{"compound": "RbVF4·2H2O", "space_group": "C2/c, No. 15", "method": "r2SCAN+U", "per-atom electron population of the occupied Rb(4p) states": 6.0, "centroid of the occupied Rb 4p PDOS (E_VBM = 0) [eV]": -9.75, "per-atom electron population of the occupied V(3d) states": 3.0, "centroid of the occupied V 3d PDOS (E_VBM = 0) [eV]": -2.22, "per-atom electron population of the occupied O(2p) states": 5.0, "centroid of the occupied O 2p PDOS (E_VBM = 0) [eV]": -5.57}